DFT results

We ran r2SCAN on monoclinic K<sub>2</sub>Ag<sub>2</sub>CuPdS<sub>4</sub> (#8) (remark: doubtful: the cell's symmetry or starting geometry may have kept it from a lower structure) and found that its mean radius of the first coordination shell around the silver site is 2.907 Å.
We ran r2SCAN on tetragonal KAgH<sub>3</sub> (#139) (remark: doubtful) and found that its mean radius of the first coordination shell around the silver site is 1.707 Å.
When monoclinic K<sub>2</sub>Ag<sub>3</sub>Br<sub>5</sub> (#12) is calculated with r2SCAN, the mean radius of the first coordination shell around the silver site is 2.829 Å.
When AgCuO (P21/m) is calculated with r2SCAN, the mean radius of the first coordination shell around the silver site is 2.737 Å.